Calculations on HgVSeS (space group R3m) with r2SCAN+rVV10 yield a net spin moment of 0.23 μB/atom.